MS1 run on fluorite-type PtAl2 [Fm-3m], +2.4% uniaxial strain along [111], other dimensions held finished: N(E) within ~0.2 eV of EF = 0.391 states/eV per atom, mean Fermi velocity ⟨vF⟩ = 10.04 10⁵ m/s, strain energy Es = 6.474 meV per atom, stress along the uniaxial loading direction (positive for tension) = 4.869 GPa
DFT-PBEsol run on hexagonal CaRhAs [P-6m2, No. 187] finished: N(E) within ~0.2 eV of EF = 0.754 states/eV per atom, mean Fermi velocity ⟨vF⟩ = 4.592 10⁵ m/s, directionally averaged bare plasma frequency = 5.561 eV, Drude plasma frequency for light polarized in the basal plane = 6.500 eV, Drude plasma frequency for light polarized along c = 2.875 eV, ρ × λ (directional average) = 9.908 10⁻¹⁶ Ω m²
DFT (r2SCAN) run on Cu2ZnPbTe4 [I-42m] finished: N(E) within ~0.2 eV of EF = 0.270 states/eV per atom
DFT-PBEsol run on rhombohedral InAlTe2 [R-3m, No. 166] finished: N(E) within ~0.2 eV of EF = 0.290 states/eV per atom, mean Fermi velocity ⟨vF⟩ = 6.879 10⁵ m/s, isotropic shear modulus μ (Hill approximation) = 17.81 GPa, VRH Young's modulus = 46.42 GPa, elastic tensor component C11 = 75.94 GPa, elastic tensor component C12 = 31.47 GPa
DFT (LDA) run on monoclinic As2Te5 [C2/m, No. 12] finished: N(E) within ~0.2 eV of EF = 0.172 states/eV per atom
hybrid DFT (HSE06) run on L12 PtCu3 finished: N(E) within ~0.2 eV of EF = 0.285 states/eV per atom, mean Fermi velocity ⟨vF⟩ = 8.385 10⁵ m/s
DFT (LDA) run on tetragonal NiAuSn [I4/mmm, No. 139] finished: N(E) within ~0.2 eV of EF = 0.637 states/eV per atom
AM05 run on tetragonal Ti2MoAu [P4/mmm, No. 123] finished: N(E) within ~0.2 eV of EF = 0.847 states/eV per atom, mean Fermi velocity ⟨vF⟩ = 3.304 10⁵ m/s